DFT results

At the DD-RSH-CAM level, a Si interstitial (Siᵢ) in monoclinic Ga₂O₃ (remark: a lower state may be missing; the host's gap may be too wide; this method missed its lab check) shows a transition level above valence band (+4/+2) of 4.61 eV, a transition level below conduction band (+4/+2) of 1.13 eV, a transition level above valence band (+2/0) of 5.60 eV and a transition level below conduction band (+2/0) of 0.14 eV.